Calculated properties

r²SCAN predicts that Ta3B4 [Immm] (remark: not checked against measurements) has an a-axis Drude plasma energy squared of 44.3 eV², a ħ²ω_p² (Drude, E ∥ b) of 35.8 eV² and a cc component of the squared intraband plasma frequency, (ħω_p,cc)² of 32.0 eV².